| crystal | space group | system | theory | remark | result |
|---|---|---|---|---|---|
| tetragonal SnO (001) on top of cubic InP (100) | - | - | r2SCAN+rVV10 | - | interface dipole -0.72 eV |
| Nb7Mn6 | R-3m | - | DFT (r2SCAN) | - | E_hull 27 meV/atom |
| trigonal Fe2Rh3Cu | P-3m1 | - | r2SCAN + SOC | - | MCA constant -0.072 MJ/m³; magnetic anisotropy ΔE -0.018 meV per magnetic atom |
| orthorhombic Pd3S (110)/hexagonal K3Bi (10-10) interface | - | - | r2SCAN+rVV10 with HSE06 band edges | this method failed a lab check: a barrier's change between two metals on one substrate | n-type SBH 0.16 eV; p-type SBH -0.10 eV |
| orthorhombic Sr2GeO4 | Pna2_1 | substitutional aluminum impurity at the germanium site (Al_{Ge}), Wyckoff position 4a at (0.24, 0.72, 0.49), chemical potentials most favourable to the defect | r2SCAN with HSE06 band edges | - | formation energy (EF = Eg/2) -0.11 eV |
| 1L-Bi2Te3/1L-phosphorene | - | - | r2SCAN+rVV10 with HSE06 band edges | - | conduction band offset ΔEc (positive if lower in phosphorene) -1.311 eV |
| tetragonal Mn2Ni3IrGa2 | P-4m2 | - | DFT (r2SCAN) | - | universal elastic anisotropy index 5.5 |
| Ir2Ga9 | P21/c | - | DFT (r2SCAN) | - | electric field gradient Vzz at Ir 4.42 ×10²¹ V/m²; asymmetry parameter of the electric field gradient at Ir 0.79; absolute value of eQV_zz/h at the iridium nucleus 87.2 MHz; highest NQR transition frequency for Ir 47.9 MHz |
| orthorhombic Ba4RhSbO8 | Cmmm | interstitial rhodium (Rh_{i}), growth conditions most conducive to defect formation | r2SCAN with HSE06 band edges | further charges may be stable | E_f(q = +2, EF = E_VBM) 2.32 eV; E_f(q = +1, EF = E_VBM) 3.06 eV |
| hexagonal PbTe | P6_3/mmc | electrons as charge carriers | HSE06 + SOC | - | Seebeck coefficient α for a doping density of 1e+19/cm³ at 900 K -6 uV/K |
| hexagonal Ti3Ni2In3 | P-62m | - | DFT (r2SCAN) | - | mean local plus induced spin moment per Ni atom 0.40 μB |
| orthorhombic Ge2SeS | Pmc2_1 | substitutional fluorine impurity at the selenium site (F_{Se}) | hybrid DFT (HSE06) | - | trap level Et − Ev (1+/1−) 1.10 eV; trap depth Ec − Et (1+/1−) 0.46 eV |
| Eu4Ir | I41/amd | - | DFT (r2SCAN) | - | electric field gradient Vzz at Ir -16.4 ×10²¹ V/m²; asymmetry parameter of the electric field gradient at Ir 0.00 |
| tetragonal Sr9In4 | I4/m | - | DFT (r2SCAN) | - | net magnetization 0.00 μB/atom |
| cubic GaAs | - | substitutional gold impurity at the gallium site (Au_{Ga}) | DD-RSH-CAM | further charges may be stable | ZPL (h⁺ capture at q = -2) 0.92 eV; PL peak position for radiative hole capture by the -2 charge state 0.78 eV |
| orthorhombic Pd2As | Cmc2_1 | - | r2SCAN + SOC | The undoped crystal's own electrons and holes change the coefficient by 10 μV/K or more up to 10²¹ per cm³ at 300 K, up to 10²¹ at 600 K and up to 10²¹ at 900 K, and the second set's often at heavier doping and lower temperature too. Those values, of which some even have their sign reversed, hang on the overlap, and on giving electrons and holes the same relaxation time. r2SCAN can close a real gap. HSE06 gives these bands no gap | thermoelectric power of the undoped crystal at 300 K with density-of-states scattering -3 uV/K |
| orthorhombic In3SbS2 | Pmn2_1 | - | r2SCAN+rVV10 | - | root-mean-square displacement of sulfur atoms along a at 298 K 0.138 angstrom; root-mean-square displacement of sulfur atoms along b at 298 K 0.106 angstrom; 298 K rms displacement ⟨u_c²⟩^(1/2) of sulfur atoms 0.152 angstrom |
| trigonal NaTlIrF6 | P-31c | - | DFT (r2SCAN) | - | calculated energy gap including spin-orbit interaction 0.73 eV |
| ScCoZn | P-62m | - | DFT (r2SCAN) | - | Curie-Weiss temperature θCW 245 K |
| rhombohedral K4Rh3IrSe8 | R-3m | - | DFT (r2SCAN) | - | electric field gradient Vzz at Ir 7.62 ×10²¹ V/m²; asymmetry parameter of the electric field gradient at Ir 0.00; absolute value of eQV_zz/h at the iridium nucleus 150 MHz; highest NQR transition frequency for Ir 75.2 MHz |
| orthorhombic MnNiRhPt | Pmmm | - | DFT (r2SCAN) | - | electric field gradient Vzz at Pt 5.90 ×10²¹ V/m²; asymmetry parameter of the electric field gradient at Pt 0.35 |
| rhombohedral Ni3Au2Al2 | R-3m | 197Au Mössbauer parameters | DFT (r2SCAN) | - | electric quadrupole splitting at the gold nucleus -1.15 mm/s; electric field gradient Vzz at Au -10.9 ×10²¹ V/m²; asymmetry parameter of the electric field gradient at Au 0.00 |
| rhombohedral TlPbCo2Br8 | R-3 | - | DFT (r2SCAN) | - | Curie temp. 34 K; magnetic transition temperature from mean-field theory (MFT) 47 K; Curie-Weiss temperature θCW 47 K; spin stiffness D 37 meV Å²; exchange stiffness constant 0.28 pJ/m |
| triclinic Li3ScTi2S6 | P-1 | - | r2SCAN shifted to the HSE06 gap | - | calculated blueshift of the absorption onset from the bandgap 0.04 eV; 589 nm absorption coefficient due to k-conserving transitions 37 per μm; maximum theoretical PV efficiency for a 0.5-micrometer-thick absorber (direct absorption only) 32.2 % |